DFT results

Si–Si bond cleavage in the silicon cluster model SiH₃-SiH₃ by HF in water, 1 extra explicit H2O, etchant concentration 1 mol/L, direct, adduct-free by r2SCAN-D4/SMD//B3LYP-D4 (remark: this method missed its lab check; the change with temperature is unreliable; a structure keeps a stray imaginary mode) -> log10 of the Eyring rate constant per bond (s⁻¹) at 80 °C and 1 M etchant -9.6
Si-Br bond cleavage in Si(SiH₃)₃-Br (cluster model of halogen-etched Si) by aqueous OH⁻, reactants plus 2 explicit H2O, etchant conc. 1 M, direct non-adduct route by LC-ωPBE-D3(BJ)/SMD//B3LYP-D4 (remark: this method missed its lab check; the change with temperature is unreliable; rough, as its top isn't a saddle) -> log10 of the Eyring rate constant per bond (s⁻¹) at 80 °C and 1 M etchant 5.9